Calculated properties

Task: estimate the r2SCAN+rVV10 result for RuO4 adsorbed on a full inhibitor layer of butyltrihydroxysilane (bound by Si(nBu)(OH)3 → SiC4H11O3* + ½ H2; 5.6 per nm²), less one molecule per cell, on pristine TiN(100) (1.78 nm² cell) (remark: not checked against measurements; includes a rearrangement of the surface; its electronic state is in doubt; the adsorbed precursor is ionized, so this holds only at about one per cell).
Answer: molecular ΔE_ads (negative for binding) -1.60 eV

Q: What does r2SCAN+rVV10 give for trichloro(cyclopentadienyl)hafnium adsorbed on a full inhibitor layer of butanethiol (bound by BuSH + OH* → C4H9S* + H2O; 3.3 per nm²), less one molecule per cell, on a-HfO2 with a surface OH coverage of 6.7 per nm² (1.19 nm² cell) (remark: not checked against measurements; one patch of a glass that a learned potential made)?
A: The molecular ΔE_ads (negative for binding) is -1.49 eV.